With r2SCAN+rVV10, we obtain for YSn2TaN4 [P-3m1] a volume of 15.2 Å3/atom.
With PBEsol, we obtain for intermetallic YZrCo₄ [F-43m] a bulk modulus K of 177 GPa.
Calculations on Re₂IrRhCu₂S₈ [I-4] with HSE06 yield a tensile modulus of 164 GPa, an elastic shear modulus of 63 GPa and an elastic bulk modulus of 136 GPa.
With r2SCAN, we obtain for InWN3 [Pna21] a theoretical density of 8.71 g cm⁻³, an E_compound − E_competing phases of 95 meV/atom and a cohesive energy (E_coh) of 5.17 eV/atom.
With r2SCAN, we obtain for TcN (technetium nitride) [Im-3] a theoretical density of 8.39 g cm⁻³, an E_compound − E_competing phases of 37 meV/atom, a cohesive energy (E_coh) of 5.65 eV/atom and a total density of states (TDOS) at EF of 0.38 per eV per atom.
Calculations on K4Fe3BO8 [Cc] with r2SCAN+U yield a magnetic moment per atom of 0.00 μB per atom.
With G₀W₀@HSE06 with spin-orbit coupling, we obtain for GeSb4Se4 [P-3m1] (start: HSE06) an energy margin of the class assignment at the G0W0 level of 0.54 eV and a signed inversion gap at the G0W0 level (negative when bands are inverted) of -0.54 eV.
With r2SCAN, we obtain for Be₇Si₂O₁₁ [Pna2₁] a magnetic moment per atom of 0.00 μB per atom.
Calculations on ZnGa₂S₄ (zinc gallium sulfide) [P-3m1] with r2SCAN yield a magnetic moment per atom of 0.00 μB per atom.
Calculations on Sc2SbTe3 [Cm] with r2SCAN+rVV10 yield a formation energy per atom of -1.18 eV/atom.
With PBEsol+DMFT at 600 K with a fixed double counting, paramagnetic, we obtain for Fe3Co4In [Im-3m] (double counting: fixed, bands: pbesol, kelvin: 600) a charge gap of the paramagnetic DMFT solution of 0.0 eV, a largest long-lived local moment of the paramagnet along a single axis from dynamical mean-field theory of 2.56 μ_B and a largest single-axis instantaneous local moment from dynamical mean-field theory of 2.77 μ_B.
With r2SCAN, we obtain for ErFeZn2 [P4/nmm] (remark: 4f moments left out) a magnetic moment per atom of 0.47 μB per atom.
Calculations on ScIrO₄ (scandium iridium oxide) [I4₁md] with r2SCAN yield a volume of 11.4 Å3/atom.
Calculations on LiSbF₆ [R-3] with r2SCAN yield a theoretical density of 3.96 g cm⁻³, an E_compound − E_competing phases of -151 meV/atom and a cohesive energy (E_coh) of 3.92 eV/atom.
Calculations on intermetallic Ti₂Mn₄NiAl₃ [R-3m] with PBEsol yield a formation energy per atom of -0.34 eV/atom.
With r2SCAN+U, we obtain for NaCo₂O₄ (sodium cobalt oxide) [P2₁/m] a site magnetic moment (max.) of 1.00 μ_B, a μ0M of 0.00 T and an energy of the lowest non-ferromagnetic order relative to the ferromagnetic state of -21.8 meV per magnetic atom. Experimentally, Na0.5CoO2 (alloy, Pmmn) has an ordered moment of 0.34 μB (for Co, Co1 site (larger moment), low temperature, neutron diffraction).